BeCd2HgTe4 (I-42m, tetragonal) | r²SCAN+rVV10 | formation energy from the elements -0.40 eV atom⁻¹
AlGa2Ni3 (P-3m1, trigonal) | DFT (r2SCAN) | formation energy from the elements -0.46 eV atom⁻¹
WTe2 (R3m, rhombohedral) | HSE06+D3 | static dielectric constant κ 16.1
HfOS (P213), temperature: 300, carriers: holes, doping: 19 | phonons at Γ and the response to a field (r²SCAN+rVV10) | ε_s (AMSET input) 15.2 | effective polar-optical-phonon (POP) energy 54 meV
RbTlO2 (R-3m) | DFT (r2SCAN) | formation energy from the elements -1.12 eV atom⁻¹
Zr2Mg2N3 (R-3m, rhombohedral) | r²SCAN+rVV10 | formation energy from the elements -1.47 eV atom⁻¹
ZnBeSi2P4 (I-4, tetragonal) | DFT (r2SCAN) | mean atomic volume 17.8 Å³ per atom
Bi2SeS2 (Pnma, orthorhombic) | DFT (r2SCAN) | density ρ 6.67 g/cm^3 | energy above the lowest-energy combination of other phases 11 meV atom⁻¹ | crystal binding energy relative to isolated atoms 3.02 eV atom⁻¹
osarsite (OsAsS) (P21/c) | r²SCAN+rVV10 | shear modulus 131 GPa | Young's modulus E 319 GPa
In2Pt3Sb (P212121, orthorhombic) | r²SCAN+rVV10 | total magnetic moment per atom 0.00 Bohr magnetons per atom
Sc8O7N (Fm-3m, cubic) | DFT (r2SCAN) | formation energy from the elements -3.04 eV atom⁻¹
Ge2AsS2 (C2/m, monoclinic) | vdW-DF-cx | density ρ 4.33 g/cm^3 | energy above the lowest-energy combination of other phases 134 meV atom⁻¹ | DOS(E_F) 0.29 per eV per atom